| formula | space group | system | functional | remark | substitution energy E_sub [eV] |
|---|---|---|---|---|---|
| W4MoS6Te4 | - | Br substitutional on S (site 2 of 6) in a sheet, site fraction 1/18 | r²SCAN | - | 1.58 |
| Hf2Zr2NbN5 (hafnium zirconium niobium nitride) | C2 | W substitutional on Zr (site 1 of 2), site fraction 1/6 | PET-OMat-S (machine-learned potential) | - | 3.54 |
| Sc3Ni2Ga intermetallic | P4/mmm | Mn substitutional on Ni, site fraction 1/8 | GGA-PBEsol | - | 1.19 |
| Mg6RhIn2 | P31m | Al substituting for In, 1 in 12 | GGA-PBEsol | - | 0.41 |
| TiNb5C2N4 | P1 | O substituting for C (next to 6 Nb), 1 in 8 | GGA-PBEsol | doubtful | -2.77 |
| 6R-tantalum(IV) selenide | - | N substitutional on Se (site 3 of 4), site fraction 1/16 | rev-vdW-DF2 | doubtful: it includes the strain energy of another functional's geometry | 0.44 |
| MgCd5HgTe7 (magnesium cadmium mercury telluride) | P1 | I substitutional on Te (site 5 of 7), site fraction 1/14 | MACE-MPA-0 (machine-learned potential) | - | 0.25 |
| D019 Fe3Ga | - | Si substitutional on Fe, site fraction 1/18 | GGA-PBEsol | - | -0.46 |
| Ta3W3Mo | Cm | Re substituting for W (site 1 of 3), 1 in 12 | LDA | doubtful: it includes the strain energy of another functional's geometry | -0.30 |
| HgZn3SeTe3 | P3m1 | Bi substituting for Te (next to 1 Hg and 3 Zn), 1 in 12 | N12 | - | 1.65 |
| PtSi2 | Pnnm | Bi substituting for Si, 1 in 16 | r²SCAN | - | 0.97 |
| TiAl2 intermetallic | Cmmm | Cd substitutional on Al (site 1 of 3), site fraction 1/24 | GGA-PBEsol | - | 0.83 |
| SrBi2O4 (strontium bismuth oxide) | R-3m | Ge substitutional on Bi, site fraction 1/8 | LDA | doubtful: it includes the strain energy of another functional's geometry | -1.04 |
| TiPd2 intermetallic | I4/mmm | Ni substitutional on Pd, site fraction 1/18 | PET-OMat-S (machine-learned potential) | - | 0.43 |
| Sr2Zn4GaSn3 | P-4m2 | Bi substituting for Sn (4-fold site), 1 in 12 | r²SCAN+D3(BJ)-ATM | doubtful: it includes the strain energy of another functional's geometry | 0.30 |
| In5GaP3As3 | Pm | Cd substituting for In (site 2 of 5), 1 in 10 | GGA-PBEsol | - | 0.72 |